Calculated properties

Task: estimate the r2SCAN+rVV10 result for the reaction O-[C3H9Si]* + Hf(NMe2)4 → O-Hf(NMe2)3* + [C3H9Si]NMe2 (Hf(NMe2)4 = tetrakis(dimethylamido)hafnium) at a full inhibitor layer of (dimethylamino)trimethylsilane (bound by SiMe3(NMe2) + H* → SiC3H9* + C2H7N; 2.5 per nm²) on amorphous HfO2 with 6.7 OH per nm² (1.19 nm² cell) (remark: an unconfirmed saddle; one patch of a glass that a learned potential made; other bonds change too).
Answer: Bader charge of the reacting O atom at the transition state -1.53 e, Bader charge of the reacting Si atom at the transition state 2.95 e, Bader charge of the reacting Hf atom at the transition state 2.49 e and Bader charge of the reacting N atom at the transition state -1.28 e

Task: estimate the r2SCAN+rVV10 result for the reaction O-[C4H12NSi]* + MoCl5 → O-MoCl4* + [C4H12NSi]Cl at a full inhibitor layer of bis(dimethylamino)dimethylsilane (bound by SiMe2(NMe2)2 + H* → SiC4H12N* + C2H7N; 2.1 per nm²) on a-SiO2 with a surface OH coverage of 4.1 per nm² (1.45 nm² of surface per supercell) (remark: one patch of a glass that a learned potential made; the slab has a lower form).
Answer: Bader charge of the reacting O atom at the transition state -1.57 e, Bader charge of the reacting Si atom at the transition state 3.00 e, Bader charge of the reacting Mo atom at the transition state 1.96 e and Bader charge of the reacting Cl atom at the transition state -0.69 e

Q: What does r2SCAN+rVV10 give for the reaction Mo(MeCp)(CO)2(NO) → Mo(MeCp)(CO)(NO)* + CO (Mo(MeCp)(CO)2(NO) = dicarbonyl(methylcyclopentadienyl)(nitrosyl)molybdenum) at a full inhibitor layer of bis(dimethylamino)dimethylsilane (bound by SiMe2(NMe2)2 + H* → SiC4H12N* + C2H7N; 1.8 per nm²), less one molecule per cell, on a-Al2O3 with a surface OH coverage of 7.2 per nm² (1.11 nm² of surface per supercell) (remark: an unconfirmed saddle; one patch of a glass that a learned potential made; the slab has a lower form)?
A: The Bader charge of the reacting O atom at the transition state is -1.36 e, the Bader charge of the reacting Mo atom at the transition state is 1.70 e and the Bader charge of the reacting C atom at the transition state is 1.11 e.